Simulation summary

r2SCAN meta-GGA predicts that CuAlO2 (space group Pna21) has a crystal density of 4.63 g/cc, a formation energy ΔEcp relative to the most competing phases of 201 meV atom⁻¹ and an atomisation energy per atom of 5.38 eV atom⁻¹. Experiment gives CuAlO2 (delafossite, R-3m) a density of 5.06 g/cm³.